First-principles data

Q: What does r²SCAN+rVV10 give for Na2BaCu3P3 (space group P-6m2)?
A: The net magnetic moment μ is 0.00 μ_B/atom.

Task: estimate the r²SCAN result for MgPb3 (space group Immm).
Answer: net magnetic moment μ 0.00 μ_B/atom

Task: estimate the r²SCAN result for Ta2MoH2 (space group Cm).
Answer: net magnetic moment μ 0.00 μ_B/atom

Q: What does HSE give for SnSO4 (space group Pnma)?
A: The net magnetic moment μ is 0.00 μ_B/atom.